- polar Pca2₁ phase of Hf₀.₇₅Zr₀.₂₅O₂ with 6.25 cat.% Sr and compensating vacancies on 3.12% of O sites, 0 GPa, one Hf₂₃Zr₇Sr₂O₆₂ quasirandom supercell, lowest of the unconstrained ferroelectric switching paths found, 32 formula units: r²SCAN+rVV10 transition-state cell volume normalized per cation site 33.46 Å³, calculated band gap (at the transition state) 4.3 eV
- amorphous In-Zn oxide (In:Zn = 1:5), O atom (neighbours Zn at 1.89 Å (which has 4 O), Zn at 1.95 Å (4 O), Zn at 1.98 Å (4 O), Zn at 2.05 Å (4 O); 3.9 Å from the defect) at an O vacancy (charge +2; the missing O was bonded to 2 In and 2 Zn; nearest metals In at 2.2 Å, Zn at 2.2 Å, In at 2.4 Å, Zn at 2.5 Å and Zn at 3.2 Å), 1 eV broadening, energy scale calibrated to ZnO's measured peak: r²SCAN with a full core hole (remark: such values missed their lab check; a learned potential made the glass; the structure isn't a minimum in HSE06) O K-edge absorption onset at a cross section of 0.25 Mb 531.94 eV, O K-edge XAS centroid (528–548 eV) 538.75 eV, O K-edge XANES peak energy (peak 1 of 2) 535.5 eV, energy of the 2nd of 2 peaks in the O K-edge XANES 544.0 eV
- SiF₃CH₃(a) → CH₃(a) + SiF₃(a), CoSi₂(110), Co/Si termination: harmonic transition-state theory on RPBE//rev-vdW-DF2 (remark: DFT didn't follow the whole path; the reactant is unbound in this method, so this means little) lg(k_fwd/s⁻¹) at 200 °C -3.8, lg(k_fwd/s⁻¹) at 300 °C -1.2, lg(k_fwd/s⁻¹) at 400 °C 0.7
- Cu substituting for Si at the coincidence interface of tetragonal WSi2(110) with Ti-terminated TiN(111), one solute atom per 0.71 nm², matched at 4:9 surface cells, rotated by 0.2°, TiN strained by 1.2% and 0.4%: RPBE (remark: the same calculation in r2SCAN missed its lab check; an idealized interface, with no sites tried inside the TiN; the conductor would break within itself first) Rice-Wang change in work of separation per solute atom, solute on the WSi₂ fracture surface (negative if embrittling) -0.45 eV
- RhSi in Pnma, S trapped at a vacancy of Si, S next to 6 Rh and 2 Si: RPBE on rescaled r²SCAN geometries (remark: not checked against measurements) E_b of interstitial S to the vacancy (no ZPE, E_b > 0 for attraction) 4.88 eV, trapping energy of interstitial sulfur at the vacancy (positive if trapping is favourable, including r2SCAN zero-point energy) 4.91 eV
- Si(110), with one H on each top Si atom, Ru atom (bonded to 4 O) of intact adsorbed RuO4, coverage 0.80 per nm²: r²SCAN ΔSCF on r²SCAN+rVV10 geometries (remark: its lab check passed, but had no case like this; its calibration, in a metal, may not carry over; at best metastable, as a reacted form is lower; a bond of the surface opens; less sure, as electrons probably drifted into a level that the hole pulls down; functionals disagree widely; less sure for a transition metal in a compound) Ru 3d5/2 core ionization energy (relative to the vacuum level of the surface with no adsorbate, calibrated using one experimental peak) 288.77 eV
- HfO₂ in the tetragonal P42/nmc structure with S substituted on 6.25% of the anion sites, no applied stress or strain, modeled with a Hf₃₂O₆₀S₄ cell: r²SCAN+rVV10 (remark: not checked against measurements; the tetragonal cell is distorted, and is tetragonal only on average) calculated band gap (counting any defect levels) 3.5 eV
- splitting of surface-bound TiCl₄ into surface-bound TiCl₃ and one chlorine adatom on the Si termination of C54-TiSi₂(111) precovered with CH₃ at an areal density of 8.8 nm⁻², periodic surface cell of 1.36 square nanometres: harmonic transition-state theory on rev-vdW-DF2 (remark: this method missed its lab check on clean surfaces' barriers; the surface itself rearranges; may include a further rebuilding of the surface; may be too fast, as any rise to the separated fragments isn't counted) log10 of the reactive sticking probability at 300 °C, assuming no blocking by the layer -13.6
- zinc-blende GaP, O_P-Si_Ga, charge +1, spin 1/2, about Cs symmetry, nucleus: Ga with 4 P at 2.36 to 2.39 Å, 3.82 Å from the atom with the most spin, mean of 2 alike: HSE06 (remark: this charge is never the stable one) site spin magnetisation (Voronoi-cell integration) 0.010 electrons, s-orbital spin population in the atom's PAW sphere 0.003 electrons, local p-channel spin population (PAW-sphere projection) 0.004 electrons, integrated d spin density inside the atomic PAW sphere 0.001 electrons
- hexagonal B₂Zr in P6/mmm, no. 191, cleavage on the (10-11) plane, AlB₂ prototype, cleavage between planes spaced 1.45 Å, both surfaces ending in B: r²SCAN+rVV10 on r²SCAN geometries (remark: not checked against measurements) relaxed work of separation W_sep in the 1×1 surface cell (both surfaces combined) 6.44 J m-2, rigid W_sep (both faces together, unrelaxed) 6.89 J m-2, critical stress σ_c for rigid cleavage, estimated at the r²SCAN peak-stress opening 49.0 GPa
- Ge–Si oxidation reaction between HO₂⁻ and the Ge(OH)F₂–SiH₃ molecular cluster model of SiGe in aqueous solution, 3 further explicit waters, etchant at 1 mol/L, a second alternative to the lowest path found, multistep oxidation: ωB97M-V/C-PCM//B3LYP-D4 (remark: this method missed its lab check; ωB97M-V's barriers for Ge and SiGe are far above those from measured etch rates) activation free energy at 25 °C (largest rise from the reactants or any earlier minimum) 136.6 kJ mol⁻¹
- bare WC(0001), ending in W, ordered monolayer of the carboxylic acid C7H6O2 (R-COOH → RCOO* + ½ H2, R = phenyl), grafting density 3.9 molecules/nm², 2 per simulation cell: r²SCAN+rVV10 on rev-vdW-DF2 geometries (remark: not checked against measurements) work function of the bare surface 5.15 eV